Ca$_{6}$In$_{2}$O (Fm-3m), In 3d core level, reference: indium, in space group 139
functional: DFT (r2SCAN)
binding energy from the Fermi level: 442.80 eV
binding energy shift: -1.10 eV
initial state part of the shift: -0.90 eV
screening part of the shift: -0.20 eV

SrAl2 (Imma), Sr 3d core level, reference: strontium, in space group 225
functional: DFT (r2SCAN)
binding energy from the Fermi level: 133.28 eV
binding energy shift: -0.92 eV
initial state part of the shift: -1.02 eV
screening part of the shift: 0.10 eV

PtAg$_{3}$ (Pm-3m), Ag 3d core level, reference: silver, in space group 225
functional: DFT (r2SCAN)
binding energy from the Fermi level: 367.83 eV
binding energy shift: -0.47 eV
initial state part of the shift: -0.48 eV
screening part of the shift: 0.01 eV

Sc5Ge3 (P63/mcm), Ge 3d core level, reference: germanium, in space group 227
functional: DFT (r2SCAN)
binding energy from the Fermi level: 28.20 eV
binding energy shift: -1.16 eV
initial state part of the shift: -0.99 eV
screening part of the shift: -0.17 eV

YB$_{12}$ (Fm-3m), Y 3d5/2 core level
functional: hybrid DFT (HSE06)
binding energy from the Fermi level: 154.63 eV

La$_{3}$Au$_{7}$Ge$_{4}$ (C2/m), Ge 3d core level, reference: germanium, in space group 227
functional: DFT (r2SCAN)
binding energy from the Fermi level: 28.84 eV
binding energy shift: -0.52 eV
initial state part of the shift: -0.10 eV
screening part of the shift: -0.42 eV

Pt$_{2}$Al$_{3}$ (P-3m1), Pt 4f core level, reference: platinum, in space group 225
functional: DFT (r2SCAN)
binding energy from the Fermi level: 72.71 eV
binding energy shift: 1.64 eV
initial state part of the shift: 0.76 eV
screening part of the shift: 0.88 eV

Pt$_{8}$In$_{2}$As (P4/mmm), In 3d core level, reference: indium, in space group 139
functional: DFT (r2SCAN)
binding energy from the Fermi level: 443.70 eV
binding energy shift: -0.20 eV
initial state part of the shift: -0.53 eV
screening part of the shift: 0.33 eV

WGe$_{2}$ (I4/mmm), W 4f core level, reference: tungsten, in space group 229
functional: DFT (r2SCAN)
binding energy from the Fermi level: 31.33 eV
binding energy shift: -0.07 eV
initial state part of the shift: 0.05 eV
screening part of the shift: -0.12 eV

CoPtO2 (R-3m), Co 2p core level, reference: CoTe2, in space group 164
functional: DFT (r2SCAN)
binding energy from the Fermi level: 779.83 eV
binding energy shift: 1.77 eV
initial state part of the shift: 1.56 eV
screening part of the shift: 0.21 eV

Mo3Ir (Pm-3n), Mo 3d core level, reference: molybdenum, in space group 229
functional: DFT (r2SCAN)
binding energy from the Fermi level: 227.65 eV
binding energy shift: -0.25 eV
initial state part of the shift: -0.02 eV
screening part of the shift: -0.23 eV

VMoO$_{2}$ (Pc), O 1s core level, reference: IrO2, in space group 136
functional: DFT (r2SCAN)
binding energy from the Fermi level: 529.94 eV
binding energy shift: -0.06 eV
initial state part of the shift: -0.58 eV
screening part of the shift: 0.52 eV

Y$_{2}$Pt$_{2}$Sn (C2/c), Pt 4f7/2 core level
functional: hybrid DFT (HSE06)
binding energy from the Fermi level: 70.76 eV

B2 CoAl (Pm-3m), Co 2p core level, reference: CoTe2, in space group 164
functional: DFT (r2SCAN)
binding energy from the Fermi level: 778.29 eV
binding energy shift: 0.23 eV
initial state part of the shift: 0.34 eV
screening part of the shift: -0.11 eV

Ta$_{3}$SiN$_{4}$ (Pm-3m), Si 2p core level, reference: silicon, in space group 227
functional: DFT (r2SCAN)
binding energy from the Fermi level: 101.11 eV
binding energy shift: 2.32 eV
initial state part of the shift: 2.24 eV
screening part of the shift: 0.08 eV

TiTaC$_{2}$ (P4/mmm), Ti 2p3/2 core level
functional: hybrid DFT (HSE06)
binding energy from the Fermi level: 454.17 eV